Computed values

Q: What does LDA+SOC give for a (11-20)-cut slab of BaGeAs (about 9 Å thick, with Sb for the outermost As)?
A: The electron work function is 3.47 eV.

Q: What does HSE06 give for the (100) PdAuSn6Sb2 surface (C2) (11.6 Å film) (remark: doubtful: the cells may differ in a second way, such as a distortion that only some of them made, so their differences needn't come from the stated change)?
A: The electron work function is 4.17 eV.

Q: What does PBEsol give for a (10-10)-cut slab of platinum (about 10 Å thick, with Rh for the outermost Pt)?
A: The electron work function is 5.37 eV.

Q: What does PBEsol give for the (11-20) Mg3Hf2 surface (R-3m) (11.1 Å film)?
A: The electron work function is 3.43 eV.

Q: What does r²SCAN+SOC give for the (110) surface of Zr2AuAg (P4mm) (9.8 Å film)?
A: The electron work function is 4.19 eV.

Task: estimate the v2-sregTM result for a (0001)-cut slab of Mn3Co (about 8 Å thick, with Ni for the outermost Co).
Answer: electron work function 5.20 eV

Q: What does LDA give for the (10-11) surface of Li2NbF6 (P-31m) (12.5 Å film) (remark: doubtful)?
A: The electron work function is 4.22 eV.

Q: What does r²SCAN+rVV10 give for the (010) Ni3Sb2As2 surface (P21/c) (6.4 Å film)?
A: The electron work function is 4.88 eV.

Q: What does MS1 give for the (110) Au4Ag7Sb surface (C2/m) (11.2 Å film)?
A: The electron work function is 4.55 eV.

Q: What does r2SCAN give for the (11-20) YCuSi surface (P-6m2) (8.1 Å film)?
A: The electron work function is 3.85 eV.

Q: What does r²SCAN+SOC give for the (110) Zr3AlN surface (Cmcm) (9.6 Å film)?
A: The electron work function is 3.27 eV.

Q: What does HSE06 give for the (11-20) Ta6Nb surface (R-3) (12.3 Å film)?
A: The electron work function is 4.17 eV.

Q: What does HSE06 give for the (100) YCo2Ge2 surface (I4/mmm) (5.8 Å film)?
A: The electron work function is 4.02 eV.

Q: What does r²SCAN+SOC give for the (100) ZrNb2VN4 surface (Imm2) (4.5 Å film)?
A: The electron work function is 3.82 eV.

Q: What does LDA give for the (11-20) BaPd2Ga surface (R-3m) (8.8 Å film)?
A: The electron work function is 3.42 eV.

Q: What does HSE06 give for the (110) HfZrCoNi surface (Amm2) (6.3 Å film)?
A: The electron work function is 4.00 eV.

Task: estimate the MVS result for the (101) Ti4RuPd surface (P4/mmm) (11.7 Å film).
Answer: electron work function 3.30 eV

Q: What does r2SCAN give for a neutral Ni vacancy in a sheet of NiTeS (36-atom cell) (remark: doubtful)?
A: The electron work function is 4.45 eV.

Task: estimate the HISS result for the (110) surface of LiTaIrAl (F-43m) (19.4 Å film).
Answer: electron work function 3.86 eV

Q: What does TASK give for a (010)-cut slab of ZrRuIn (about 12 Å thick ({001} on the underlying tetragonal axes), with Cd for the outermost In)?
A: The electron work function is 3.20 eV.

Q: What does HSE06 give for the (100) TaNbSn surface (I4mm) (3.5 Å film)?
A: The electron work function is 3.68 eV.

Q: What does HSEsol give for a (100)-cut slab of IrCuZnGa (about 10 Å thick)?
A: The electron work function is 4.56 eV.

Task: estimate the PBEsol result for the (110) V3Mo surface (Fm-3m) (6.4 Å film).
Answer: electron work function 4.87 eV

Q: What does PBEsol give for the (110) Ti4Mo surface (I4/m) (10.1 Å film)?
A: The electron work function is 3.57 eV.

Task: estimate the LDA result for a (110)-cut slab of Mg4In3Ga2 (about 8 Å thick (on the ordered crystal's own axes)).
Answer: electron work function 4.17 eV

Q: What does PBEsol give for a (11-20)-cut slab of Ti6GaN (about 12 Å thick (on the ordered crystal's own axes), with Hf for the outermost Ti)?
A: The electron work function is 3.62 eV.

Q: What does PBEsol give for the (11-20) Ba2SrCa surface (R3m) (8.3 Å film)?
A: The electron work function is 2.47 eV.

Task: estimate the HSE06 result for the (100) TiCoAl surface (I4mm) (7.0 Å film).
Answer: electron work function 3.90 eV

Q: What does PBEsol give for the (111) EuPd3 surface (Pm-3m) (7.1 Å film)?
A: The electron work function is 3.86 eV.

Q: What does r2SCAN give for the (10-11) Pt2Ag3 surface (R-3m) (7.2 Å film)?
A: The electron work function is 4.71 eV.

Q: What does PBEsol give for the (100) surface of Pd2TeSe2S (P21) (12.2 Å film)?
A: The electron work function is 4.43 eV.

Q: What does LDA give for the (001) AgAl3 surface (P4/nmm) (15.8 Å film)?
A: The electron work function is 4.80 eV.